Simulation summary

With WC, we obtain for ordered YGa$_{1.5}$Al$_{0.5}$N$_{3}$ in Cm, No. 8 a hole eff. mass (directional harmonic avg.) of 1.294 m₀.
With GLLB-SC, we obtain for ordered Ge$_{1.5}$Si$_{1.5}$N$_{4}$ in Imm2, No. 44 ((001) plane strained biaxially by +2%, remaining dimensions unchanged) a hole eff. mass (directional harmonic avg.) of 0.918 m₀.
Calculations on tetragonal Sr$_{2}$MgWO$_{6}$ with GLLB-SC (remark: doubtful) yield a hole eff. mass (directional harmonic avg.) of 2.198 m₀.
With r²SCAN, we obtain for Mg$_{4}$Al$_{6}$O$_{12}$S in I$\bar{4}$3m, No. 217 (remark: doubtful) a hole eff. mass (directional harmonic avg.) of 3.528 m₀.
Calculations on the lanthanum yttrium scandium oxide LaYSc$_{2}$O$_{6}$ in Cm, No. 8 ((001) biaxial strain, ε = +2%) with LDA (remark: doubtful) yield a hole eff. mass (directional harmonic avg.) of 1.633 m₀.
With PBE+D3(BJ), we obtain for BaO in P4/nmm (remark: doubtful) a hole eff. mass (directional harmonic avg.) of 1.608 m₀.
With LAK, we obtain for P4S5 in P21/m (remark: doubtful) a hole eff. mass (directional harmonic avg.) of 1.619 m₀.
Calculations on ordered PbHf$_{0.5}$Ti$_{0.5}$O$_{3}$ in P4/mmm, No. 123 (at 1.5 GPa) with GGA-PBEsol yield a hole eff. mass (directional harmonic avg.) of 0.418 m₀.
With GGA-PBE, we obtain for ordered Ga$_{0.5}$Al$_{0.5}$P$_{0.5}$Sb$_{0.5}$ in Pm, No. 6 (remark: doubtful: the gap is so narrow that the bands may be inverted) a hole eff. mass (directional harmonic avg.) of 0.129 m₀.
Calculations on the barium zirconium lead oxide Ba$_{2}$ZrPbO$_{6}$ in I4/m, No. 87 ((001) plane strained biaxially by +1.6%, remaining dimensions unchanged) with r²SCAN (remark: doubtful) yield a hole eff. mass (directional harmonic avg.) of 1.480 m₀.
With PBEsol+D3(BJ), we obtain for rutile SnO$_{2}$ (at 8 GPa) a hole eff. mass (directional harmonic avg.) of 1.357 m₀.
Calculations on 15R-ZnS in R3m (+4.5% shear strain between [11-20] and [1-100]) with GGA-PBEsol yield a hole eff. mass (directional harmonic avg.) of 0.423 m₀, an energy relative to the unstrained structure of 4.111 meV atom⁻¹ and a shear stress of 1.513 GPa. As measured, unstrained ZnS (phase not stated) has a hole mass of 0.59 m_e.